crystal  system  theory  minimum W–Rh separation [Å]  q_Bader(W solute) [e]  GB expansion along the plane normal, referenced to the clean GB [Å]
W at the Σ3 (111)[1-10] symmetric tilt grain boundary (coherent twin) in fcc Rh  substituting for Rh, 5.33 solute atoms per nm²  r2SCAN meta-GGA  2.66  1.15  0.03